Simulation summary

WMoS₂Se₂, ultrathin sheet, uniaxial ε = +0.8% along the shortest lattice translation
functional: HSE06 hybrid DFT
ionisation energy: 5.9 eV

Mo2As2O [R-3m], +1.5% uniaxial strain along [0001]
functional: PET-MAD-S 1.6 (machine-learned potential)
elastic strain energy: 2.158 meV per atom
σ_uniaxial (tensile > 0): 2.234 GPa